{"formula": "CuTiO2", "sg": "P-1", "xc": "r2SCAN+U", "volume per atom [Å³/atom]": 11.9}
{"formula": "Pd2SnBi2", "sg": "Pnnm", "xc": "r2SCAN+rVV10", "volume per atom [Å³/atom]": 23.0}
{"formula": "Nb2Mn", "sg": "I4/mcm", "xc": "r²SCAN", "volume per atom [Å³/atom]": 16.4}
{"formula": "Cu2Mg2O3", "sg": "P222", "case": "no spin", "xc": "r²SCAN", "volume per atom [Å³/atom]": 10.9}
{"formula": "GeSbAsSe5", "sg": "Pnma", "xc": "r2SCAN+rVV10", "volume per atom [Å³/atom]": 26.5}
{"formula": "Hf5C2", "sg": "P63/mmc", "xc": "r²SCAN", "volume per atom [Å³/atom]": 17.3}
{"formula": "Ba2Sn", "sg": "Fm-3m", "xc": "r²SCAN", "volume per atom [Å³/atom]": 49.8}
{"formula": "ScVAsSe2", "sg": "P1", "xc": "r2SCAN+rVV10", "volume per atom [Å³/atom]": 21.0}
{"formula": "MgSn2Sb2", "sg": "C2", "xc": "r2SCAN+rVV10", "volume per atom [Å³/atom]": 34.4}
{"formula": "CuV2O6", "sg": "C2", "xc": "r2SCAN+U", "volume per atom [Å³/atom]": 15.5}
{"formula": "Mg3MoN4", "sg": "P-1", "xc": "r²SCAN", "volume per atom [Å³/atom]": 10.2}
{"formula": "Zn2SnSe4", "sg": "I-42m", "xc": "HSE", "volume per atom [Å³/atom]": 26.2}